KAgF6 (R-3m), at 6 GPa by r2SCAN+D4 -> lowest q = 0 optical phonon frequency ν_opt (minus sign if imaginary) -88.92 cm⁻¹, direction-averaged optical dielectric constant 3.356, mean long-wavelength refractive index 1.832
NbVRh2Pt2Zn2 (No. 21) by DFT-PBEsol -> lowest q = 0 optical phonon frequency ν_opt (minus sign if imaginary) 92.31 cm⁻¹